Computed values

Mo3P4 (space group P6_3/mmc, hexagonal) / r²SCAN / theoretical band-gap energy 0.0 eV
ikunolite (Bi4S3) (space group R-3m) / r²SCAN+D4 / enthalpy of formation -0.3 eV per atom